First-principles data

ErPt$_{2}$Si$_{2}$ (001) surface in P4/nmm, No. 129, Pt-terminated, with 2 Si beneath by r²SCAN -> work function 4.85 eV
SrAgAs in P63/mmc, (0001) surface, ending in half a plane of Sr over AgAs by r²SCAN (remark: The ionisation energy lies outside the usual range, so it may be wrong) -> work function 1.46 eV
Cu$_{2}$BeSnSe$_{4}$ (110) surface in I$\bar{4}$, No. 82, terminated by half a layer of Se, with CuBe beneath by r²SCAN -> work function 5.63 eV
YGe$_{2}$ (010) surface in Cmmm, No. 65, Ge-terminated, with Y, Ge and Ge beneath by r²SCAN -> work function 4.64 eV
ErCu4Au in F-43m, (111) surface, ending in Au over Cu by r²SCAN -> work function 4.58 eV
L12 UIn$_{3}$ (100) surface, terminated by 2 In, with UIn beneath by r²SCAN -> work function 4.11 eV
BiSb$_{2}$Te$_{4}$ (10$\bar{1}$1) surface in R$\bar{3}$m, No. 166, Te-terminated, with Sb, Te and Bi beneath by r2SCAN+rVV10 -> work function 4.50 eV
ThAl$_{3}$ (10$\bar{1}$0) surface in P6$_{3}$/mmc, No. 194, Th-terminated, with Al beneath by r²SCAN -> work function 3.09 eV